Calculated properties

With r2SCAN meta-GGA, we obtain for Ta₃NbP₄ (#8) an average bond length from Ta to its 7 closest atoms of 2.618 angstrom and an average bond length from Nb to its 7 closest atoms of 2.620 angstrom. With r2SCAN+rVV10, we obtain for PtTa₂Te₆ (#12) an average bond length from Ta to its 7 closest atoms of 2.837 angstrom. With r2SCAN meta-GGA, we obtain for TaTi3Si4 (Cmc21) an average bond length from Ta to its 7 closest atoms of 2.628 angstrom.